Simulation summary

crystal & case & method & remark & change in adsorption energy relative to the clean surface (positive = weaker binding) [eV] \\
\hline
single H atom on the Ru(10-15) surface bearing 2.4 MeC(NMe)2 per nm² & 1.69 nm² cell, Me-amd: N,N'-dimethylacetamidinate & RPBE//rev-vdW-DF2 & the same calculation in rev-vdW-DF2 missed its lab check on clean surfaces; the clean surface's cell may differ in width & 0.11 \\
N2(ads) on Mo(110) with an initial acetylacetonate coverage of 2.3 per nm² & 1.75 nm² cell, acac: acetylacetonate & r²SCAN+rVV10//rev-vdW-DF2 & the same calculation in rev-vdW-DF2 missed its lab check on clean surfaces; the layer rearranges into a higher form than its reference, and a lower one may exist; the layer has a lower arrangement that the search missed; the clean surface's cell may differ in width & 0.30 \\
HI adsorbate on Rh(111) with an existing adlayer of 1.9 C5H4Me per nm² & periodic surface cell of 1.57 square nanometres & rev-vdW-DF2 & this method missed its lab check on clean surfaces; a bond is so stretched that an adsorbate may be little more than its pieces; includes a transfer of charge that depends on the cell, and is probably overstated; an adsorbed state may be short-lived; the clean surface's cell may differ in width & 0.03 \\